DFT results

mBEEF run on scandium ruthenium selenide (Sc6RuSe2) in P-62m, no. 189 finished: formation enthalpy = -0.85 eV/atom
r2SCAN run on tantalum oxide (Ta2O5) in Pbam, no. 55 finished: maximum first-shell bond length around oxygen = 2.048 Å